Computed values

ZrTi2Se6 (space group C2/m), 2D form, layer count 1
functional: HSE06+D3(BJ)
E_vac − E_VBM: 5.6 eV

SrZn11 (space group I4_1/amd), point defect Hg_{Zn} (site 1 of 3), 1 out of 22
functional: hybrid DFT (HSE06)
density of states within about 0.4 eV of the Fermi energy: 0.175 states/eV per atom

CuAl5(101) slab (space group P4/mmm), 10.9 Å thin film
functional: SevenNet-0 (machine-learned potential)
surface energy γ: 0.7 J/m²

SrMgCu2Zn2 (space group P-3m1)
functional: DFT (r2SCAN)
density of states within about 0.2 eV of the Fermi energy: 0.428 states/eV per atom

Mg2FeGa3 (space group Cmcm), (010) surface, 8.5 Å film
functional: DFT (PBEsol)
magnetic moment: 0.3 Bohr magnetons per atom

Sc4Ru3Si (space group P4/mmm)
functional: DFT (PBEsol)
lowest Γ-point phonon frequency excluding acoustic modes (imaginary reported as negative): 80.10 1/cm

wolframite-type ScTaO4 (space group P2/c), Cr substituting for Sc, 1 in 4
functional: DFT (r2SCAN)
M_tot per cell: 3 μB
largest local spin magnetic moment μ_spin: 2.585 μB

Ga4NP2As (space group P3m1), (11-20) surface, 9.3 Å film
functional: DFT (PBEsol)
remark: doubtful: the cells may differ in a second way, such as a distortion that only some of them made, so their differences needn't come from the stated change
calculated bandgap energy: 1.0 eV

Cs2ThI6(10-10) slab (space group P-3m1), 14.5 Å thin film
functional: SOGGA
remark: doubtful: it includes the strain energy of another functional's geometry
surface energy γ: 0.1 J/m²

Sc4C2SbTe (space group P-6m2)
functional: DFT (r2SCAN)
cell parameter a: 3.495 Å
c: 13.70 Å
density: 5.192 g/cc
⟨dNN⟩: 2.508 Å
shortest interatomic distance d_min: 2.337 Å

Li4CuNCl2(100) slab (space group Immm), 7.2 Å thin film
functional: HSEsol
electron affinity: 2.4 eV

Ba4PtAg2(110) slab (space group C2/m), 13.5 Å thin film
functional: hybrid DFT (HSE06)
calculated bandgap energy: 0.0 eV

ordered Cd0.2Hg0.8S0.2Te0.8 (space group Imm2)
functional: DFT (r2SCAN)
cell parameter a: 4.560 Å
unit-cell parameter b: 22.80 Å
c: 6.412 Å
density: 7.257 g/cc
⟨dNN⟩: 2.728 Å
shortest interatomic distance d_min: 2.607 Å

WTlOBr4 (space group C2/m), point defect Vac_{Br}⁰ (site 2 of 2), simulation box of 28 atoms
functional: rVV10
remark: doubtful: the cell isn't fully relaxed
density of states within about 0.4 eV of the Fermi energy: 0.611 states/eV per atom

Pd2Au5Ag2(001) slab (space group C2/m), 8.1 Å thin film
functional: DFT (r2SCAN)
⟨dNN⟩: 2.770 Å
film thickness t from the outermost nuclear positions: 6.875 Å
shortest interatomic distance d_min: 2.728 Å

MnPt2Al4 (space group R-3m)
functional: DFT (PBEsol)
average volume per atom: 15 A^3/atom

In3GaTeSe2S (space group Pm)
functional: rev-vdW-DF2
CBM effective mass: 0.08 m0

ordered Mo0.5W0.5Ni2Si3 (space group Pm)
functional: LAK
remark: doubtful: it includes the strain energy of another functional's geometry
ΔE_mix vs. Pmc21 MoNi2Si3 and Pmc21 WNi2Si3: -0.182 meV/atom

Na3HoCl6 (space group P21/c), (010) surface, 7.2 Å film
functional: PBEsol+SOC
magnetic moment: 0.4 Bohr magnetons per atom

Mg3GeSi4N8 (space group C2), neutral Si vacancy (site 1 of 3), 32-atom cell
functional: hybrid DFT (HSE06)
average displacement of first-nearest-neighbor atoms away from the defect site: 0.252 Å
maximum host-atom displacement Δr_max: 0.390 Å

RuPt (space group P4/mmm)
functional: DFT (PBEsol)
average volume per atom: 14 A^3/atom

BaSc2As2(101) slab (space group I4/mmm), 8.3 Å thin film
functional: DFT (r2SCAN)
density of states within about 0.2 eV of the Fermi energy: 0.975 states/eV per atom

Ti4Cu5Ag (space group Cmmm)
functional: DFT (r2SCAN)
mean bond length at the Ag site for 14-fold coordination: 2.892 Å

Ag8In3(110) slab (space group C2/m), 7.4 Å thin film
functional: DFT (r2SCAN)
surface energy γ: 0.8 J/m²